## CsRb4I5 in R-3m, (11-20) surface, 7.8 Å film
r²SCAN results
surface energy γ: 0.18 J/m^2

## NaICl2 in P63/mmc, (10-10) surface, 11.4 Å film
LDA results
remark: doubtful: it includes the strain energy of another functional's geometry
surface energy γ: 0.12 J/m^2

## AgCuAl(010) in P21/m, slab thickness = 4.4 Å
MACE-MPA-0 (machine-learned potential) results
surface energy γ: 0.79 J/m^2

## AgAl3(110) in P4/nmm, slab thickness = 10.2 Å
r2SCAN+SOC results
remark: doubtful: it includes the strain energy of another functional's geometry
surface energy γ: 1.05 J/m^2

## Ta4Mo3(0001) in R-3m, slab thickness = 6.5 Å
HSE06 results
remark: doubtful: it includes the strain energy of another functional's geometry
surface energy γ: 3.25 J/m^2

## CaCoSi(100) in P4/nmm, slab thickness = 9.7 Å
r²SCAN results
surface energy γ: 1.41 J/m^2

## Cr8Co(110) in I4/mmm, slab thickness = 11.9 Å
PBEsol results
remark: doubtful
surface energy γ: 3.56 J/m^2

## HfTiAuCu(110) in P4mm, slab thickness = 9.3 Å
PBEsol results
surface energy γ: 1.84 J/m^2

## Ca2AgGaN(001) in P21/m, slab thickness = 7.4 Å
N12 results
remark: doubtful: it includes the strain energy of another functional's geometry
surface energy γ: 0.58 J/m^2

## TaMoN(110) in P4/nmm, slab thickness = 10.8 Å
HSE06 results
remark: doubtful: it includes the strain energy of another functional's geometry
surface energy γ: 2.61 J/m^2

## HgZn2S2Se(11-20) in R3m, slab thickness = 3.9 Å
MACE-MPA-0 (machine-learned potential) results
surface energy γ: 0.13 J/m^2

## IrNi5Zn4(101) in P4/mmm, slab thickness = 10.4 Å
MACE-MPA-0 (machine-learned potential) results
surface energy γ: 1.85 J/m^2

## Ag3Cu2Al3(11-20) in R3m, slab thickness = 4.2 Å
r²SCAN results
surface energy γ: 1.14 J/m^2

## SrCaZn2Sn2 in P3m1, (11-20) surface, 4.7 Å film
PET-OMAD-S (machine-learned potential) results
surface energy γ: 0.82 J/m^2

## RbLiSe in P4/nmm, (100) surface, 20.5 Å film
SCAN results
remark: doubtful: it includes the strain energy of another functional's geometry
surface energy γ: 0.39 J/m^2

## Ti2Cu3Al in Cmmm, (010) surface, 6.3 Å film
r²SCAN results
surface energy γ: 2.03 J/m^2

## LaAg3Al(100) in I4mm, slab thickness = 8.6 Å
PBEsol results
surface energy γ: 1.03 J/m^2

## K2PbSSe in P21/m, (010) surface, 4.3 Å film
PBEsol results
surface energy γ: 0.18 J/m^2

## TlPtAsO6(11-20) in P312, slab thickness = 10.2 Å
SevenNet-l3i5 (machine-learned potential) results
surface energy γ: 0.99 J/m^2

## rock-salt neodymium(III) nitride(110), slab thickness = 3.5 Å
HSE06 results
remark: doubtful: it includes the strain energy of another functional's geometry
surface energy γ: 0.98 J/m^2

## HfSnGe2O8(010) in Imm2, slab thickness = 9.9 Å
SG4 results
remark: doubtful: it includes the strain energy of another functional's geometry
surface energy γ: 1.03 J/m^2

## CsHgInCl6(11-20) in P312, slab thickness = 13.5 Å
HISS results
remark: doubtful: it includes the strain energy of another functional's geometry
surface energy γ: 0.08 J/m^2

## Zr2CuGe4 in Cmcm, (001) surface, 5.6 Å film
r²SCAN results
surface energy γ: 1.63 J/m^2

## Y3Ir(010) in Pnma, slab thickness = 9.2 Å
optPBE-vdW results
remark: doubtful: it includes the strain energy of another functional's geometry
surface energy γ: 1.05 J/m^2